B1 indium arsenide
functional: r2SCAN
minimum plasma energy over polarizations: 6.75 eV
ratio of the two largest principal plasma energies (smaller/larger): 1
solar absorptivity of a planar surface: 38 %
visible light transmission (VLT) at 200 nm film thickness: 0.00 %
LSPR quality factor −ε′/ε″ (λ = 555 nm): 0.00
reflectivity R(λ = 555 nm): 58 %

Y2ON in R-3m
functional: r2SCAN
minimum plasma energy over polarizations: 5.40 eV
ratio of the two largest principal plasma energies (smaller/larger): 1
solar absorptivity of a planar surface: 26 %
visible light transmission (VLT) at 10 nm film thickness: 87 %
LSPR quality factor −ε′/ε″ (λ = 633 nm): 4.19
reflectivity R(λ = 633 nm): 85 %

Sr2Y3Te6 in C2/m
functional: r²SCAN+rVV10
minimum plasma energy over polarizations: 2.22 eV
ratio of the two largest principal plasma energies (smaller/larger): 0.99
solar absorptivity of a planar surface: 74 %
visible light transmission (VLT) at 10 nm film thickness: 79 %
LSPR quality factor −ε′/ε″ (λ = 633 nm): 0.00
reflectivity R(λ = 633 nm): 20 %

Sr6RhPt in P-31c, wavelength: 633, thickness: 10
functional: r2SCAN
minimum plasma energy over polarizations: 1.90 eV
ratio of the two largest principal plasma energies (smaller/larger): 0.87
reflectivity R(λ = 633 nm): 57 %
LSPR quality factor −ε′/ε″ (λ = 633 nm): 0.63
L*: 77
CIELAB a*: 4

Pd2InAl in Fm-3m
functional: r2SCAN
minimum plasma energy over polarizations: 8.24 eV
ratio of the two largest principal plasma energies (smaller/larger): 1
solar absorptivity of a planar surface: 27 %
visible light transmission (VLT) at 200 nm film thickness: 0.00 %
LSPR quality factor −ε′/ε″ (λ = 555 nm): 0.00
reflectivity R(λ = 555 nm): 24 %

SrY2O2 in I4/mmm
functional: r²SCAN+rVV10
minimum plasma energy over polarizations: 0.57 eV
ratio of the two largest principal plasma energies (smaller/larger): 1
solar absorptivity of a planar surface: 56 %
visible light transmission (VLT) at 10 nm film thickness: 67 %
LSPR quality factor −ε′/ε″ (λ = 1550 nm): 0.84
reflectivity R(λ = 1550 nm): 59 %

CsCl-type ScZn, wavelength: 555, thickness: 200
functional: PBEsol
minimum plasma energy over polarizations: 4.50 eV
ratio of the two largest principal plasma energies (smaller/larger): 1
reflectivity R(λ = 555 nm): 50 %
LSPR quality factor −ε′/ε″ (λ = 555 nm): 0.00
L*: 76
CIELAB a*: 2

Y3Te4 in C2/m
functional: r²SCAN+rVV10
minimum plasma energy over polarizations: 2.34 eV
ratio of the two largest principal plasma energies (smaller/larger): 0.95
solar absorptivity of a planar surface: 69 %
visible light transmission (VLT) at 10 nm film thickness: 63 %
LSPR quality factor −ε′/ε″ (λ = 633 nm): 0.00
reflectivity R(λ = 633 nm): 23 %